RPBE//r2SCAN+rVV10 gives the reaction O-H* + O-Ti(OiPr)3* → (O)2Ti(OiPr)2* + iPrOH (later ligand exchange; following O-H* + Ti(OiPr)4 → O-Ti(OiPr)3* + iPrOH; the grafted Ti is bonded to one O and one OH of the surface) on hydroxylated anatase TiO2(001), with 4.7 terminal OH per nm² (1.28 nm² cell) (remark: r2SCAN+rVV10 missed its lab check on barriers; the path ends above the lowest product, and the step's own rise may be far lower) an overall reaction barrier, maximum energy rise from any state to a subsequent state, including product desorption of 0.20 eV.

rev-vdW-DF2//r2SCAN+rVV10 predicts that the reaction Fe(hfac)* + Cl* → Fe vacancy + FeCl(hfac)(g) at a top Fe atom (originally bonded to 5 Cl) on FeCl₂ (101̄4) (1.50 nm² cell) (remark: not checked against measurements; includes a rearrangement of the surface; its electronic state is in doubt; the vacancy's form may be peculiar to r2SCAN+rVV10) has an E_des(etch product) of 0.74 eV.